First-principles data

According to r2SCAN+rVV10, the etch step (*Si)2SiCl2 + H2O(g) → (*Si)SiCl2(OH) + *SiH (H2O breaking the Si-Si back bond; once the site has reacted with 1 Cl2) on (2×1)-reconstructed Si(100) surface with each dimer atom capped by a single Cl (supercell cross-section 1.18 nm²) (remark: not checked against measurements; includes the strain of a crowded layer) has a reactant adsorption energy (negative if bound) of -0.18 eV and a ΔE (separated reactants → product) of -1.63 eV.